{"compound": "DyIr2B2", "space_group": "#70", "system": "(010)-oriented surface, B termination above DyIr2", "method": "r²SCAN", "average surface stress (f_xx + f_yy)/2 (positive in tension) [N/m]": 2.6}
{"compound": "Ni3Sn-type LaAl3", "space_group": "P63/mmc", "system": "(0001) surface, ending in LaAl3 over LaAl3", "method": "r²SCAN", "average surface stress (f_xx + f_yy)/2 (positive in tension) [N/m]": 0.6}
{"compound": "ScAlGe", "space_group": "#63", "system": "(010)-oriented surface, Sc termination above Ge", "method": "r²SCAN", "average surface stress (f_xx + f_yy)/2 (positive in tension) [N/m]": 0.5}
{"compound": "fluorite-type PtAl2", "system": "(111)-oriented surface, Al termination above Pt", "method": "r²SCAN", "average surface stress (f_xx + f_yy)/2 (positive in tension) [N/m]": -1.4}
{"compound": "tetragonal CsPb2Cl5", "system": "(001)-oriented surface, a half layer of Cs termination above 2 Cl", "method": "r2SCAN+rVV10", "average surface stress (f_xx + f_yy)/2 (positive in tension) [N/m]": 0.0}
{"compound": "NbMnP", "space_group": "#62", "system": "(001)-oriented surface, Nb termination above P", "method": "r²SCAN", "average surface stress (f_xx + f_yy)/2 (positive in tension) [N/m]": 0.7}
{"compound": "SrPtIn", "space_group": "Pnma", "system": "(100) surface, ending in Sr over In", "method": "r²SCAN", "average surface stress (f_xx + f_yy)/2 (positive in tension) [N/m]": 1.4}
{"compound": "L12 HfAl3", "space_group": "Pm-3m", "system": "(110) surface, ending in half a plane of Al over HfAl", "method": "r²SCAN", "average surface stress (f_xx + f_yy)/2 (positive in tension) [N/m]": 1.5}